rev-vdW-DF2 predicts that the dissociation of adsorbed WO2Cl2 into adsorbed WOCl2 and O on H-covered, Si-terminated tetragonal WSi2(112) (7.2 H nm⁻²) (A = 1.24 nm²) has a length of the breaking W-O bond in the transition state of 2.97 Å, an absolute value of the transition-state imaginary frequency, frozen slab of 11 cm-1, a net Bader charge of the adsorbate at the transition state of -2.25 e and a ZPE difference between transition state and initial state of -0.01 eV.